{"compound": "Mg2PbZnS4", "space_group": "P3m1, No. 156", "system": "on the lattice of Mg2HgZnS4", "method": "DFT (LDA)", "remark": "doubtful", "hole mass (harmonic mean over directions) [m_e]": 1.176}
{"compound": "SiH2Br2", "space_group": "C2/c, No. 15", "system": "at 4 GPa", "method": "r2SCAN+D3(BJ)", "remark": "doubtful", "hole mass (harmonic mean over directions) [m_e]": 1.280}